DFT results

chalcopyrite LiInTe$_{2}$, (001) in-plane biaxial strain of +4.5% by HSE06 → calculated band gap 2.03 eV [experiment: unstrained LiInTe2 (tetragonal, I-42d): band gap = 1.5 eV (direct)]
SiGe$_{7}$ [Amm2], +3.6% shear, axes [100] and [010] by PBE → mean distance to the nearest neighbour 2.459 Å, shortest distance from Ge to its first shell of neighbours 2.441 Å, longest distance from Ge to its first shell of neighbours 2.498 Å
Ga$_{5}$AlP$_{3}$As$_{3}$ [Pmm2], +2% [001] uniaxial strain, lateral dimensions fixed by PBE → mean electron mass 0.08 electron masses
NbAsI [Cm], -3% axial strain in the [100] direction by PBE → volume 26.3 Å³ per atom